First-principles data

When a Hf_Al-Y_Al pair in wurtzite AlN (P6_3mc) (charge -1, spin 1, about Cs symmetry, nucleus: Al with 4 N at 1.88 to 1.90 Å, 5.44 Å from the atom with the most spin, mean of 2 alike) is calculated with PBEsol on HSE06 geometries, the quadrupole coupling eQVzz/h of ²⁷Al is 1.85 MHz and the net spin on the atom (in its Voronoi cell) is 0.005 electrons.
When the point defect Na_Al in alpha-Al2O3 (charge 0, spin 1, about C1 symmetry, nucleus: Al with 6 O at 1.83 to 2.00 Å, 1.86 Å from the atom with the most spin, mean of 2 alike) is calculated with r2SCAN on HSE06 geometries, the quadrupole coupling eQVzz/h of ²⁷Al is -2.02 MHz and the net spin on the atom (in its Voronoi cell) is -0.005 electrons.